r2SCAN+rVV10 with HSE06 band edges predicts that a Zn_In center in In2Te3 (space group I4_1md, #109) (remark: further charges may be stable) has a full width at half maximum of the emission band at 300 K for electron capture at charge 0 of 0.35 eV.